DFT results

An O atom (bonded to 1 In, 1 Ga and 1 Zn; 3.88 Å from the defect) at an O vacancy holding one H (charge +1; as H on metal; the missing O was bonded to 2 Ga and 1 Zn; nearest metals Ga at 1.9 Å, Ga at 1.9 Å, Zn at 2.3 Å, Zn at 3.6 Å and Zn at 3.7 Å) in a-In–Ga–Zn–O with cation ratio In:Ga:Zn = 1:4:1 was studied in HSE06 on r2SCAN geometries (remark: such values missed their lab check; a learned potential made the glass), where its ¹⁷O NMR quadrupolar coupling parameter C_Q equals 4.26 MHz.
An O atom (bonded to 1 In, 1 Ga and 1 Zn; 2.93 Å from the defect) at an O vacancy holding one H (charge -1; as H on metal; the missing O was bonded to 2 In and 1 Zn; nearest metals In at 1.8 Å, In at 1.9 Å, Zn at 2.2 Å, Ga at 3.3 Å and Zn at 3.5 Å) in InGaZnO4 (amorphous, quench rate = 3 K/ps) was studied in LAK on r2SCAN geometries (remark: such values missed their lab check; a learned potential made the glass; it may ionize in a larger cell; metals trap two of the electrons, and in HSE06 such forms are almost never as stable as charge +1), where its ¹⁷O NMR quadrupolar coupling parameter C_Q equals 5.21 MHz.
Within LAK on r2SCAN geometries, an O atom (bonded to 2 Ga and 1 Zn at 1.80 to 2.15 Å) in amorphous Ga-Zn oxide (Ga:Zn = 5:1) (defect-free, quenched sample 6) (remark: such values missed their lab check; a learned potential made the glass) is found to have a ¹⁷O NMR quadrupolar coupling parameter C_Q of 5.43 MHz.
An O atom (bonded to 2 In and 2 Zn at 1.98 to 2.27 Å) in amorphous In-Zn-O with In:Zn = 1:1 (defect-free quenched configuration #6) was studied in r2SCAN with semicore states (remark: such values missed their lab check; a learned potential made the glass), where its ¹⁷O NMR quadrupolar coupling parameter C_Q equals -1.92 MHz.
An O atom (bonded to 2 In and 1 Ga; 3.23 Å from the defect) at interstitial H (charge +1; as a hydroxyl; nearest metals In at 2.3 Å, In at 2.5 Å, In at 2.8 Å, In at 2.8 Å and In at 2.8 Å) in amorphous In-Ga-O with In:Ga = 2:1 was studied in LAK on r2SCAN geometries (remark: such values missed their lab check; a learned potential made the glass), where its ¹⁷O NMR quadrupolar coupling parameter C_Q equals 3.40 MHz.
Within LAK on r2SCAN geometries, an O atom (bonded to 2 In and 2 Zn; 3.90 Å from the defect) (the lower in coupling of 2 such) at an O vacancy with one H 4.1 Å away (charge -1; as H on metal; the missing O was bonded to 1 In and 3 Zn; the metals nearest to the vacant site are In at 1.4 Å, Zn at 1.8 Å, Zn at 2.1 Å, Zn at 2.7 Å and Zn at 3.3 Å) in amorphous In-Zn-O with In:Zn = 1:3 (remark: such values missed their lab check; a learned potential made the glass; it may ionize in a larger cell; metals trap two of the electrons, and in HSE06 such forms are almost never as stable as charge +1; the sign means little, as η is near 1) is found to have a ¹⁷O NMR quadrupolar coupling parameter C_Q of -2.40 MHz.
An O atom (bonded to 2 In and 1 Ga; 3.05 Å from the defect) at an O vacancy (charge 0; the missing O was bonded to 1 In and 2 Ga; nearest metals Ga at 1.4 Å, In at 1.9 Å, Ga at 2.2 Å, In at 3.6 Å and Ga at 3.7 Å) in amorphous In-Ga-O with In:Ga = 1:1 was studied in LAK on r2SCAN geometries (remark: such values missed their lab check; a learned potential made the glass), where its ¹⁷O NMR quadrupolar coupling parameter C_Q equals 1.95 MHz.
An O atom (bonded to 3 In; 3.17 Å from the defect) at an O vacancy holding two H (charge +2; as one H on metal and a hydroxyl; the missing O was bonded to 2 In and 2 Zn; nearest metals Zn at 1.9 Å, In at 2.4 Å, Zn at 2.7 Å, In at 2.7 Å and Zn at 3.1 Å) in amorphous In-Zn-O with In:Zn = 1:2 was studied in HSE06 on r2SCAN geometries (remark: such values missed their lab check; a learned potential made the glass), where its ¹⁷O NMR quadrupolar coupling parameter C_Q equals 4.67 MHz.
Within LAK on r2SCAN geometries, an O atom (bonded to 2 Ga and 1 Zn; 2.29 Å from the defect) at an O vacancy (charge +2; the missing O was bonded to 3 Zn; nearest metals Zn at 1.8 Å, Zn at 1.9 Å, Ga at 3.0 Å, Ga at 3.1 Å and Ga at 3.2 Å) in amorphous Ga-Zn-O with Ga:Zn = 1:2 (remark: such values missed their lab check; a learned potential made the glass; includes a lasting rearrangement of the glass) is found to have a ¹⁷O NMR quadrupolar coupling parameter C_Q of 4.51 MHz.
Within HSE06 on r2SCAN geometries, an O atom (bonded to 2 In and 1 Ga; 2.82 Å from the defect) at interstitial H (charge -1; as a hydroxyl; nearest metals Ga at 2.3 Å, In at 2.3 Å, In at 2.6 Å, In at 2.9 Å and Ga at 2.9 Å) in amorphous In-Ga-Zn oxide (In:Ga:Zn = 3:2:1) (remark: such values missed their lab check; a learned potential made the glass; it may ionize in a larger cell; metals trap two of the electrons, and in HSE06 such forms are almost never as stable as charge +1) is found to have a ¹⁷O NMR quadrupolar coupling parameter C_Q of 6.03 MHz.
Within LAK on r2SCAN geometries, an O atom (bonded to 2 Ga and 1 Zn; 2.65 Å from the defect) at an O vacancy holding one H (charge -1; as H on metal; the missing O was bonded to 3 Ga; nearest metals Ga at 1.5 Å, Ga at 1.7 Å, Ga at 2.1 Å, Zn at 3.6 Å and Ga at 3.6 Å) in amorphous Ga-Zn oxide (Ga:Zn = 2:1) (remark: such values missed their lab check; a learned potential made the glass; metals trap two of the electrons) is found to have a ¹⁷O NMR quadrupolar coupling parameter C_Q of 5.00 MHz.
An O atom (bonded to 1 In and 2 Ga; 3.05 Å from the defect) at an O vacancy holding one H (charge +1; as H on metal; the missing O was bonded to 3 Ga; nearest metals Ga at 1.7 Å, Ga at 2.1 Å, Ga at 2.2 Å, Ga at 3.4 Å and Ga at 3.6 Å) in amorphous In-Ga-O with In:Ga = 1:5 was studied in LAK on r2SCAN geometries (remark: such values missed their lab check; a learned potential made the glass; the structure isn't a minimum in HSE06), where its ¹⁷O NMR quadrupolar coupling parameter C_Q equals 5.89 MHz.
An O atom (neighbours Zn at 1.98 Å (which has 4 O), In at 2.11 Å (6 O), In at 2.18 Å (6 O), In at 2.19 Å (5 O); 2.28 Å from the defect) at an O vacancy (charge +2; the missing O was bonded to 3 In and 1 Zn; nearest metals In at 2.2 Å, In at 2.4 Å, In at 2.4 Å, Zn at 2.9 Å and Ga at 3.5 Å) in a-In–Ga–Zn–O with cation ratio In:Ga:Zn = 2:1:1 was studied in r2SCAN (remark: such values missed their lab check; a learned potential made the glass; includes a lasting rearrangement of the glass; the sign means little, as η is near 1), where its ¹⁷O NMR quadrupolar coupling parameter C_Q equals 1.38 MHz and its electric field gradient asymmetry parameter equals 0.88.
An O atom (bonded to 1 In and 2 Zn; 3.71 Å from the defect) at interstitial H (charge -1; as a hydroxyl; nearest metals Zn at 2.4 Å, Ga at 2.4 Å, Zn at 2.4 Å, Zn at 2.7 Å and Ga at 3.1 Å) in amorphous In-Ga-Zn oxide (In:Ga:Zn = 2:1:3) was studied in HSE06 on r2SCAN geometries (remark: such values missed their lab check; a learned potential made the glass; it may ionize in a larger cell; metals trap two of the electrons, and in HSE06 such forms are almost never as stable as charge +1), where its ¹⁷O NMR quadrupolar coupling parameter C_Q equals 5.45 MHz.
An O atom (bonded to 1 In, 1 Ga and 1 Zn; 1.61 Å from the defect) at interstitial H (charge -1; as a hydroxyl; nearest metals Ga at 2.5 Å, Zn at 2.5 Å, Zn at 2.6 Å, Ga at 2.7 Å and In at 2.9 Å) in a-In–Ga–Zn–O with cation ratio In:Ga:Zn = 1:3:2 was studied in HSE06 on r2SCAN geometries (remark: such values missed their lab check; a learned potential made the glass; metals trap two of the electrons, and in HSE06 such forms are almost never as stable as charge +1; includes a lasting rearrangement of the glass), where its ¹⁷O NMR quadrupolar coupling parameter C_Q equals 3.97 MHz.
An O atom (bonded to 2 Ga and 1 Zn; 3.18 Å from the defect) at interstitial H (charge -1; as a hydroxyl; nearest metals Zn at 2.6 Å, Ga at 2.6 Å, Zn at 2.7 Å, Zn at 2.8 Å and Ga at 2.9 Å) in amorphous Ga-Zn-O with Ga:Zn = 1:1 was studied in HSE06 on r2SCAN geometries (remark: such values missed their lab check; a learned potential made the glass; metals trap two of the electrons; the sign means little, as η is near 1), where its ¹⁷O NMR quadrupolar coupling parameter C_Q equals 4.46 MHz.